Calculated properties

With RPBE ΔSCF on r2SCAN+rVV10 geometries, we obtain for an N atom (in C2H6N; bonded to 2 C, and to 2 Co of the surface) of the adsorbed product of the step SiMe3* → SiMe2* + Me* (earlier: SiMe3(NMe2) dissociates at its bond to NMe2) on bare Co(0001) (coverage 1.19 per nm²) (remark: its lab check passed, but had no case like this; the product may have lower forms) a N 1s core-electron binding energy (CEBE) from E$_F$ on a scale anchored to one measured line of 398.02 eV. Calculations on the reaction O-H* + MoO2Cl2 → O-MoOCl2(OH)* at a full inhibitor layer of trimethoxy(propyl)silane (bound by Si(nPr)(OMe)3 + H* → SiC5H13O2* + CH4O; 1.8 per nm²) on TiN(111) terminated by a full O overlayer where the next N plane would sit, with one H per three O (slab cell with a surface area of 1.62 nm²) with rev-vdW-DF2//r2SCAN+rVV10 (remark: not checked against measurements) yield a ΔE$_r$ for forming the adsorbed products from the non-interacting reactants of -0.72 eV. With DFT-HSE06, we obtain for vacant O site near the boundary between non-crystalline HfO$_2$ and non-crystalline Al$_2$O$_3$ (0.5 Å from interface 2 in a-HfO$_2$, coordinated by 1 Al and 3 Hf) (remark: one site in one model; not converged with the cell's size; a lower structure may be missing; this method missed its lab check) an effective correlation energy U for defect charge q = +1 of -0.98 eV. With B3LYP-D4/C-PCM, we obtain for the first transition state in the aqueous oxidation of the Si-Sn bond of SiF3-SnH3 (a cluster model of SiGeSn) by peracetic acid (3 further explicit waters, etchant at 1 mol/L, multistep oxidation; at this point: Si-O forms and 2 H transfers) a Si-Sn bond distance (bond to the leaving group) of 2.587 Å, a magnitude of the imaginary vibrational frequency of 156 1/cm, a d(Si–O) of the forming bond of 2.119 Å and an angle between the forming bond and the leaving-group bond of 84 deg.